HISS run on monoclinic MgSbSe₂I (space group C2/m), uniaxial strain ε = +0.8% along [100] finished: calculated smallest valence-to-conduction band gap at the same k-point = 2.210 eV
r2SCAN meta-GGA run on Mg3BN3 (space group P4/mmm), -3% biaxial strain in the (001) plane, other dimensions held finished: mean NN distance = 1.738 Å, shortest N nearest-neighbour distance = 1.335 Å, largest N–ligand distance in the first coordination shell = 2.110 Å
DFT (PBEsol) run on tetragonal intermetallic Sc₂ZrIn (space group P4/mmm), under biaxial strain of -2% in the (001) plane finished: lowest Γ-point phonon frequency excluding acoustic modes (imaginary reported as negative) = 104.4 cm⁻¹
r2SCAN meta-GGA run on orthorhombic intermetallic Pd₃Cu₅ (space group Cmmm) finished: cell volume per atom = 12.9 A^3/atom
TPSS run on hexagonal VSe (vanadium monoselenide) (space group P6₃/mmc), under biaxial strain of -1.6% in the (0001) plane (remark: not the ground state) finished: DOS within ~0.2 eV of EF = 0.648 states/eV per atom, average Fermi velocity = 2.571 10⁵ m/s, spin polarization near EF = 40.45 %, largest on-site spin moment = 2.373 Bohr magnetons
r2SCAN meta-GGA run on triclinic gold gallium telluride (AuGaTe₂) (space group P1) (remark: doubtful: it relaxed to a cell whose proportions differ from the given one's by over 8%) finished: ε∞ (isotropic average) = 9.778, n_avg (long-wavelength limit, mean over directions) = 3.127
PET-MAD-S 1.6 (machine-learned potential) run on hexagonal intermetallic PtAg₅ (space group P6̄2m) (remark: without LO-TO splitting) finished: highest optical phonon frequency at Γ = 170 cm⁻¹
DFT-LDA run on hexagonal close-packed sodium finished: DOS within ~0.4 eV of EF = 0.436 states/eV per atom